First-principles data

r2SCAN gives the Ca2PdCuAl4(010) surface (space group #38) (6.2 Å film) a surface energy of 1.33 J/m2. r2SCAN predicts that the TiV2C2(11-20) surface (space group #166) (8.8 Å film) has a surface energy of 3.47 J/m2. PBEsol predicts that the (100) surface of CrB (space group Cmcm) (8.7 Å film) has a surface energy of 4.57 J/m2. HSE06 gives the Sc3P2(010) surface (space group #62) (3.7 Å film) (remark: doubtful: it includes the strain energy of another functional's geometry) a surface energy of 1.61 J/m2.